DFT results

At the GGA-PBEsol level, the point defect V_P^0 (5-fold site) in La3Cu4P4O2 [I4/mmm, no. 139] (26-atom host supercell) shows an average DOS within approximately ±0.4 eV of the Fermi level of 0.251 states/eV per atom. At the PET-OMAD-S (machine-learned potential) level, Sc2In2Al3N7 [R-3m, no. 166] shows an arithmetic mean of the Voigt and Reuss shear moduli of 127.6 GPa, an E_Hill of 320.3 GPa, a single-crystal elastic constant C11 of 413.7 GPa, a single-crystal elastic constant C12 of 146.0 GPa, a single-crystal elastic constant C13 of 95.37 GPa and a single-crystal elastic constant C33 of 460.6 GPa.